We ran HSE06 on r2SCAN geometries on an O atom (bonded to 1 Ga and 2 Zn; 2.74 Å from the defect) at an O vacancy (charge +2; the missing O was bonded to 1 In, 1 Ga and 1 Zn; nearest metals Zn at 2.0 Å, In at 2.3 Å, Ga at 2.9 Å, Zn at 3.2 Å and Ga at 3.3 Å) in low-density amorphous structure of InGaZnO4 at 4.75 grams per cubic centimetre (remark: such values missed their lab check; a learned potential made the glass) and found that its ¹⁷O NMR quadrupolar coupling parameter C_Q is 5.55 MHz.